Calculated properties

formula & case & method & remark & result \\
\hline
amorphous WO3 & reaction W-O + HBr → W-Br + H-O of one molecule with one W-O bond, at one 1.7 Å bond picked for a low transition state, with the attacked W bonded to 5 O, and the leaving O to 1 W & r2SCAN+rVV10 & this method missed its lab check on reaction energies; a learned potential made the glass; other bonds change too; its cells are open ones, with large voids; the search is unsure in glasses with a metal; the attacked bond doesn't fully break & free energy of reaction (each gas at 1 bar, 25 °C) -0.56 eV; free energy of reaction (each gas at 1 bar, 400 °C) 0.03 eV; free energy of reaction (each gas at 1 bar, 900 °C) 0.80 eV \\
amorphous SiOₓ with x = 1.75 (modelled as Si40O70) & reaction Si-O + HBr → Si-Br + H-O of one molecule with one Si-O bond, at one 1.63 Å bond picked as typical, with the attacked Si bonded to 4 O, and the leaving O to 2 Si at an angle of 137° to the bond & r2SCAN+rVV10 & this method missed its lab check on reaction energies; the glass is a bond-switching model & free energy of reaction (each gas at 1 bar, 25 °C) 1.99 eV; free energy of reaction (each gas at 1 bar, 400 °C) 2.57 eV; free energy of reaction (each gas at 1 bar, 900 °C) 3.30 eV \\
amorphous SiC:H with a hydrogen content of 42 at.% (simulation cell Si40C44H60) & reaction Si-CH3 + CH3OH → Si-OCH3 + CH4 of one molecule with one Si-CH3 bond, single Si–C bond (1.87 Å) selected for a low-lying transition state, with the Si under attack coordinated by 1 H + 3 C and the leaving C coordinated by 3 H + 1 Si, angles to the bond 107°, 112° and 114° & r2SCAN+rVV10 & this method missed its lab check on reaction energies; the glass is a bond-switching model & free energy of reaction (each gas at 1 bar, with the by-product removed to the gas, 25 °C) -1.14 eV; free energy of reaction (each gas at 1 bar, with the by-product removed to the gas, 400 °C) -1.05 eV; free energy of reaction (each gas at 1 bar, with the by-product removed to the gas, 900 °C) -0.92 eV \\
Si28B24N54C8H10 model of amorphous SiBCN with 8 at.% hydrogen & reaction B-C + HBr → B-Br + H-C of one molecule with one B-C bond, local environment of one bond selected as typical: 1.55 Å long, 2 N and 1 C on the attacked B, 2 B and 2 Si on the outgoing C, whose other bonds lie at 99°, 111° and 118° to it & r2SCAN+rVV10 & this method missed its lab check on reaction energies; the glass is a bond-switching model; this glass's gap and easiest reactions may be those of defects; the molecule splits at another bond first & free energy of reaction (each gas at 1 bar, 25 °C) 1.45 eV; free energy of reaction (each gas at 1 bar, 400 °C) 2.06 eV; free energy of reaction (each gas at 1 bar, 900 °C) 2.85 eV \\
vitreous Al3O3N & reaction Al-N + NH3 → Al-NH2 + H-N of one molecule with one Al-N bond, single site chosen for low TS energy, bond length: 2.04 Å, attacked Al coordination: 1 O + 3 N, leaving N coordination: 4 Al, angles to the bond at that N: 107°, 110°, 112° & r2SCAN+rVV10 & this method missed its lab check on reaction energies; a learned potential made the glass; other bonds change too; the search is unsure in glasses with a metal & free energy of reaction (each gas at 1 bar, 25 °C) 0.76 eV; free energy of reaction (each gas at 1 bar, 400 °C) 1.47 eV; free energy of reaction (each gas at 1 bar, 900 °C) 2.37 eV \\
vitreous SrTiO3 & reaction Sr-O + HF → Sr-F + H-O of one molecule with one Sr-O bond, a single bond of length 2.55 Å selected for low TS energy, target Sr bound to 6 O, departing O bound to 1 Ti plus 3 Sr at 93°, 100° and 143° from the bond & r2SCAN+rVV10 & this method missed its lab check on reaction energies; a learned potential made the glass; other bonds change too; the search is unsure in glasses with a metal; the molecule falls apart with no barrier; the attacked bond doesn't fully break & free energy of reaction (each gas at 1 bar, 25 °C) -1.25 eV; free energy of reaction (each gas at 1 bar, 400 °C) -0.71 eV; free energy of reaction (each gas at 1 bar, 900 °C) -0.02 eV \\
phosphosilicate glass (P/Si molar ratio 0.125, simulated as Si32P4O74) & reaction P=O + HCl → P(Cl)-OH of one molecule with one P=O bond, at a representative 1.45 Å P=O bond, attack at the P of the PO₄ unit with bonds of 1.45, 1.57, 1.57 and 1.58 Å, double-bond O linked to 1 P & r2SCAN+rVV10 & this method missed its lab check on reaction energies; the glass is a bond-switching model & free energy of reaction (each gas at 1 bar, 25 °C) 1.32 eV; free energy of reaction (each gas at 1 bar, 400 °C) 1.90 eV; free energy of reaction (each gas at 1 bar, 900 °C) 2.66 eV \\
hydrogenated silicon-rich silicon nitride (SRN, a-SiN:H, H atomic fraction 13%) represented by Si52N56H16 & reaction Si-Si + H2 → Si-H + H-Si of one molecule with one Si-Si bond, for one 2.43 Å bond taken as typical, with Si (coordinated to 3 N and 1 Si, at 91°, 98° and 145° to the bond) displaced from the attacked Si (coordinated to 1 H, 2 N and 1 Si) & r2SCAN+rVV10 & this method missed its lab check on reaction energies; the glass is a bond-switching model & free energy of reaction (each gas at 1 bar, 25 °C) 0.58 eV; free energy of reaction (each gas at 1 bar, 400 °C) 1.10 eV; free energy of reaction (each gas at 1 bar, 900 °C) 1.81 eV \\
vitreous MgAl2O4 & reaction Al-O + HF → Al-F + H-O of one molecule with one Al-O bond, for one 1.76 Å Al–O bond chosen for a low-energy transition state, attacked Al bonded to 4 O, leaving O bonded to 2 Al and 1 Mg at 109° and 151° to that bond & r2SCAN+rVV10 & this method missed its lab check on reaction energies; a learned potential made the glass; other bonds change too; the search is unsure in glasses with a metal; the attacked bond doesn't fully break & free energy of reaction (each gas at 1 bar, 25 °C) -0.29 eV; free energy of reaction (each gas at 1 bar, 400 °C) 0.31 eV; free energy of reaction (each gas at 1 bar, 900 °C) 1.08 eV \\
vitreous Al2SiO5 & reaction Al-O + H2 → Al-H + H-O of one molecule with one Al-O bond, for cleavage of one 1.7 Å bond chosen for its low transition- and final-state energies, with attack on Al bound to 4 O and the leaving O bridging 2 Al at 126° & r2SCAN+rVV10 & this method missed its lab check on reaction energies; a learned potential made the glass; the search is unsure in glasses with a metal; the attacked bond doesn't fully break & free energy of reaction (each gas at 1 bar, 25 °C) 0.78 eV; free energy of reaction (each gas at 1 bar, 400 °C) 1.26 eV; free energy of reaction (each gas at 1 bar, 900 °C) 1.91 eV \\
vitreous ZrO2 & reaction Zr-O + HBr → Zr-Br + H-O of one molecule with one Zr-O bond, single site chosen for a low-energy product: bond length 2.01 Å, Zr under attack with 7 O neighbors, departing O with 2 Zr neighbors and a bond angle of 146° & r2SCAN+rVV10 & this method missed its lab check on reaction energies; a learned potential made the glass; other bonds change too; the search is unsure in glasses with a metal; the molecule falls apart with no barrier; the attacked bond doesn't fully break & free energy of reaction (each gas at 1 bar, 25 °C) 0.16 eV; free energy of reaction (each gas at 1 bar, 400 °C) 0.78 eV; free energy of reaction (each gas at 1 bar, 900 °C) 1.58 eV \\
vitreous HfAl2O5 & reaction Al-O + HCl → Al-Cl + H-O of one molecule with one Al-O bond, for one representative 1.68 Å Al–O bond, attacked Al coordinated by 4 O, leaving O by 2 Al, Al–O–Al angle 139° & r2SCAN+rVV10 & this method missed its lab check on reaction energies; a learned potential made the glass; other bonds change too; the search is unsure in glasses with a metal; the molecule falls apart with no barrier; the attacked bond doesn't fully break & free energy of reaction (each gas at 1 bar, 25 °C) 2.12 eV; free energy of reaction (each gas at 1 bar, 400 °C) 2.77 eV; free energy of reaction (each gas at 1 bar, 900 °C) 3.62 eV \\